Computed values

DFT (PBEsol) gives TaNi7 (space group #225) (+1.5% [110] uniaxial strain) a theoretical band gap of 0.00 eV.

MS-PBEl predicts that TiMoSeTe3 (space group #187) (remark: doubtful: it includes the strain energy of another functional's geometry) has a formation energy of -0.54 eV/atom.

PET-OMat-S (machine-learned potential) gives Sc2GeO4 (space group Fd-3m) (at 4 GPa) a volume of 13.1 Å³/atom.

PBEsol+D3(BJ) predicts that C5N4 (space group #161) (remark: doubtful) has a hole mass (harmonic mean over directions) of 3.475 m_e.

HSE06+D3(BJ) gives GeAsSe (space group #52) a theoretical smallest direct gap of 2.480 eV.

DFT (r2SCAN) gives Nb5Mn4Cu (space group #123) a density of states within about 0.2 eV of the Fermi level of 0.422 states/eV per atom.

DFT (r2SCAN) gives Co2RuPd (space group #11) (remark: doubtful) a formation energy of 0.16 eV/atom.

DFT (r2SCAN) gives GeHfO3 (space group #221) (P = 12 GPa) a volume of 12.8 Å³/atom.

DFT (PBEsol) gives ZrPd2Cu (space group I4/mmm) (-4.5% biaxial strain in the (110) plane, other dimensions held) a theoretical band gap of 0.00 eV.

BEEF-vdW gives CaSn2Te3 (space group #164) (ε_biax = -1% in the (0001) plane) a volume of 34.0 Å³/atom.

LDA (VWN) predicts that fcc Rh has a density of states within about 0.2 eV of the Fermi level of 1.324 states/eV per atom and a mean Fermi velocity of 6.077 10⁵ m/s.

DFT-LDA predicts that hcp Cu (space group #194) (ε_biax = +4.5% in the (0001) plane) (remark: without LO-TO splitting) has a highest zone-center phonon frequency of 280 cm-1.